Calculated properties

At the DFT-r2SCAN level, BiAg₃Se₄ (space group No. 12) shows a density of states within about 0.2 eV of the Fermi level of 0.378 states/eV per atom.
According to GFN1-xTB (tight binding), TiSe (space group No. 187) (remark: without LO-TO splitting) has a highest zone-center phonon of 204 cm⁻¹.
At the DFT (LDA) level, CuLaO (space group No. 129) (using the LaAuO cell parameters) shows a density of states within about 0.2 eV of the Fermi level of 0.212 states/eV per atom.
At the DFT-r2SCAN level, AlRb₂F₆ (space group No. 164) (remark: without LO-TO splitting) shows a highest zone-center phonon of 579 cm⁻¹.
According to DFT-PBEsol, AlMnAgTe₃ (space group No. 8) (remark: not the ground state; without LO-TO splitting) has a highest zone-center phonon of 319 cm⁻¹.
According to DFT-r2SCAN, InNi₂Sc (space group No. 71) has a volume of 15.0 Å³ per atom.
At the PBEsol on HSE06 bands + SOC level, Al₂AsSb (space group No. 156) (under an applied pressure of 1 GPa) shows an electron mobility at 300 K (mean over directions) of 3019 cm²/(V s), an electron mobility at 300 K (in the basal plane) of 3264 cm²/(V s), an electron mobility at 300 K (along c) of 2529 cm²/(V s), a hole mobility at 300 K (mean over directions) of 681.6 cm²/(V s), a hole mobility at 300 K (in the basal plane) of 933.0 cm²/(V s) and a hole mobility at 300 K (along c) of 178.9 cm²/(V s).
At the PET-MAD-S 1.6 (machine-learned potential) level, AuCuLaMg (space group No. 160) shows a shear modulus (Hill average) of 21.76 GPa, a Young's modulus (Hill average) of 58.90 GPa, an elastic constant C11 of 101.8 GPa, an elastic constant C12 of 55.18 GPa, an elastic constant C13 of 51.45 GPa and an elastic constant C33 of 85.41 GPa.